amorphous In-Zn oxide (In:Zn = 1:3), Zn atom (bonded to 4 O; to 5 O without the defect; 3.90 Å from the defect) at interstitial H (charge -1; as a hydroxyl; nearest metals In at 2.4 Å, In at 2.5 Å, Zn at 2.6 Å, Zn at 2.8 Å and In at 3.0 Å) / r²SCAN (remark: not checked against measurements; a learned potential made the glass; it may ionize in a larger cell; metals trap two of the electrons, and in HSE06 such forms are almost never as stable as charge +1; without the cell's charged background, about 0.2 eV higher per unit of positive charge; with the core hole its sign may differ) / initial-state contribution to the Zn 1s binding energy shift from the average over Zn atoms in the defect-free film -0.18 eV / initial-state Zn 1s core-level binding energy shift relative to the same atom in the defect-free structure 0.04 eV